DFT results

niobium arsenide (space group I4$_{1}$md), free-standing (001) nanofilm (thickness 0.59 nm), 4 atomic layers, unlike faces with the top one Nb-terminated, with 8.3 H atoms/nm² adsorbed in an ordered layer on the top face, 300 K, current along the more conductive in-plane <100> axis
functional: r2SCAN
remark: not checked against measurements; magnetic here, unlike the bulk, perhaps spuriously; functionals differ widely on its moments; very sensitive to the Fermi level
ballistic Landauer conductance per width: 2.31 G₀/nm
conductance per unit cross-section in the ballistic limit: 0.304 ×10¹⁵ S/m²
ballistic conductance per unit area relative to bulk: 6.02
CRTA conductivity divided by the bulk value at identical τ: 4.39
majority-spin fraction of the ballistic conductance: 50 %
ballistic conductance normalised by that of the bare film for the same transport direction: 1.00

intermediate in the gas-phase exchange of ligands between HfI4 and AlCl3 to give HfClI3 and AlCl2I, singlet, with both the reactant and the product bonds
functional: ωB97X-D3(BJ)
Al-I bond distance (bond that forms during the reaction): 2.51 angstrom
Al–I Mayer BO (bond made in the reaction): 0.87

Si0.5Ge0.5(100)-(2×1), with one H on each dimer atom, etch step H2O2(g) → H2O (near the surface, with no covalent bond to it) + O (on its neighbour Si and a further Si), with the surface's Si-Si parted (the first reaction of H2O2 near the Ge-Si back bond of (*Si)2(*SiH)GeH), at a site where one Si atom starts bonded to Si at 2.35, Ge at 2.38, Ge at 2.40, Ge at 2.41 Å, 1.22 nm² cell
functional: transition-state theory on HSE06-D3(BJ)//r2SCAN+rVV10
remark: r2SCAN+rVV10 missed its lab check on barriers; another bond may react more easily; one random arrangement of the alloy
common logarithm of the reaction frequency per free site in s⁻¹ at 25 °C, gas supplied at 1 Torr: -10.3
common logarithm of the reaction frequency per free site in s⁻¹ at 250 °C, gas supplied at 1 Torr: -4.8
common logarithm of the reaction frequency per free site in s⁻¹ at 600 °C, gas supplied at 1 Torr: -1.7
log10 of the kinetic constant in s⁻¹ for the adsorbed molecule passing over the barrier at 25 °C: -4.5
log10 of the kinetic constant in s⁻¹ for the adsorbed molecule passing over the barrier at 250 °C: 2.5
log10 of the kinetic constant in s⁻¹ for the adsorbed molecule passing over the barrier at 600 °C: 6.3

amorphous indium-zinc oxide (1:3 In:Zn), O atom (neighbours Zn at 2.08 Å (which has 5 O), Zn at 2.09 Å (5 O), In at 2.10 Å (5 O), In at 2.12 Å (5 O)), defect-free, quenched sample 2, 1 eV broadening, energy scale calibrated to ZnO's measured peak
functional: r2SCAN with half a core hole
remark: such values missed their lab check; a learned potential made the glass
photon energy at which the O K-edge absorption cross section first reaches 0.25 Mb: 530.85 eV
normalized first moment of the O K-edge XAS spectrum over 528–548 eV: 538.74 eV
O K-edge NEXAFS peak position (1st of 2): 533.2 eV
O K-edge absorption peak energy (2nd of 2 peaks): 539.6 eV

isolated Pd atom on suspended defect-free single-layer h-BN, strained 6% biaxially in tension
functional: RPBE on r2SCAN+rVV10 geometries
remark: not checked against measurements
through-sheet diffusion barrier from where the atom lands: 4.88 eV

ZnTe (space group F-43m), antiphase boundary on (110), after sliding sideways from the ideal structure, under 3% compressive strain along the plane's normal, counting the work against that constant stress
functional: r2SCAN
remark: not checked against measurements
planar fault energy: 1225 mJ/m²

the reaction chd* → cyclo[CH2CHCHCHCHCH]* + H* on Ir(211), chd: 1,3-cyclohexadiene
functional: harmonic transition-state theory on r2SCAN+rVV10//rev-vdW-DF2
remark: the same calculation in rev-vdW-DF2 missed its lab check on barriers
log10 of the rate constant of the forward reaction in s⁻¹ at 200 °C: 8.9
log10 of the rate constant of the forward reaction in s⁻¹ at 300 °C: 9.6
log10 of the rate constant of the forward reaction in s⁻¹ at 400 °C: 10.1
log10 of the backward rate constant in site⁻¹ s⁻¹ at 300 °C and unit coverages: 3.6
log10 of the reactive sticking coefficient at 300 °C: 0.0

alpha-Al2O3 (space group R-3c), C on Al's site, in its lowest form at each charge
functional: HSE06
remark: not checked against measurements
acceptor level (0/-) above E$_{v}$: 5.04 eV
pressure coefficient of ε(0/-1) − E$_{V}$: 12 meV/GPa
pressure coefficient of the energy separation from the (0/-1) level up to the CBM: 40 meV/GPa

gas-phase reaction WCl5 + HOSiH2OSiH2OH → W(OSiH2OSiH2OH)Cl4 + HCl, second reactant: a molecular model of a pair of neighbouring silanols; surface modeled: silica
functional: ωB97X-D3(BJ)
remark: the new group bends back onto the metal, which a surface may not allow
ΔS$_{r}$(T = 298 K, P = 1 bar): -61.4 J/(mol K)
ZPE correction to ΔH$_{rxn}$: -5.2 kJ/mol

single S atom adsorbed on clean TiN(100)
functional: r2SCAN+rVV10
remark: this method missed its lab check on barriers; the program warned about an electronic state
lowest-barrier direction's hop activation energy: 0.257 eV

gaseous Zr(NH2)3⁻, singlet, anion of: triamidozirconium
functional: ωB97X-D3(BJ)
zero point energy (ZPE): 1.904 eV

AlClF$_{2}$(a) → AlF$_{2}$(a) + Cl(a) on the Al-terminated (110) face of Al$_{3}$Ta
functional: harmonic transition-state theory on RPBE//rev-vdW-DF2
log10 of the rate constant of the forward reaction in s⁻¹ at 200 °C: 6.2
log10 of the rate constant of the forward reaction in s⁻¹ at 300 °C: 7.4
log10 of the rate constant of the forward reaction in s⁻¹ at 400 °C: 8.2
log10 of the backward rate constant in site⁻¹ s⁻¹ at 300 °C and unit coverages: 12.1
log10 of the reactive sticking coefficient at 300 °C: 0.0